DFT results

Crystal	Space group	Theory	Result
SrCa3Rh	P-1	r2SCAN	nearest neighbours (Ca–Rh) 2.80 Å; nearest neighbours (Sr–Rh) 2.98 Å
KOsOF4	C2/m	r2SCAN	nearest neighbours (Os–O) 1.86 Å; nearest neighbours (Os–F) 1.92 Å; nearest neighbours (K–F) 2.73 Å
Ti6Sn2P	P-62m	r2SCAN	nearest neighbours (Ti–P) 2.46 Å; nearest neighbours (Ti–Sn) 2.79 Å
La3Ag2Al	P4/mmm	r2SCAN	nearest neighbours (La–Al) 3.29 Å; nearest neighbours (La–Ag) 3.30 Å